With r2SCAN+rVV10, we obtain for I41/amd Sn(100) on P-43m Cu3TaTe4(110) (remark: this method failed a lab check: work of separation) a work of separation of 0.607 J/m². Calculations on Fd-3m LaNi2(111) on Pnma PdSi(101) with r2SCAN+rVV10 yield a work of separation of 2.56 J/m², a shortest distance across of 2.24 Å and a contact potential of -1.79 eV.